Sc7GaN8 (Cmmm) was studied in PET-OMAD-S (machine-learned potential), where its bulk modulus equals 191 GPa.
WMoS3Se (P3m1) (-1.2% (0001) biaxial strain) was studied in GFN1-xTB (tight binding) (remark: doubtful: it relaxed to a cell whose proportions differ from the given one's by over 8%), where its hole mass (harmonic mean over directions) equals 0.750 m_e, its energy relative to the unstrained cell equals 3.308 meV/atom and its mean in-plane stress, positive in tension equals -2.548 GPa.